* Li4Sn2SO5 (#8): MACE-MPA-0+D3(BJ) (machine-learned potential) shear modulus (Hill average) 24.72 GPa, Young's modulus (Hill average) 64.37 GPa, highest zone-centre vibration of the computed cell 635.8 cm⁻¹, energy of mixing from Li2SnO3 and Li2SnS3 in the Cmc21 structure 43.90 meV/atom, Poisson's ratio (Hill average) 0.302, longitudinal speed of sound in a polycrystal 4.698 km/s
* Sc4Ag2ZnCd (#12): PET-OMat-S (machine-learned potential) shear modulus (Hill average) 31.79 GPa, Young's modulus (Hill average) 83.30 GPa, highest zone-centre vibration of the computed cell 223.7 cm⁻¹, energy of mixing from Sc2AgZn and Sc2AgCd in the Pmma structure 8.729 meV/atom, Poisson's ratio (Hill average) 0.310, longitudinal speed of sound in a polycrystal 4.456 km/s
* Zn3Ga2Ge3N8 (#81): DFT (PBEsol) shear modulus (Hill average) 97.37 GPa, Young's modulus (Hill average) 247.8 GPa, elastic constant C11 261.9 GPa, elastic constant C12 141.1 GPa
* In2GaPSb2 (P3m1): DFT (PBEsol) shear modulus (Hill average) 25.29 GPa, Young's modulus (Hill average) 65.17 GPa, elastic constant C11 87.77 GPa, elastic constant C12 35.87 GPa, elastic constant C13 28.79 GPa, elastic constant C33 99.75 GPa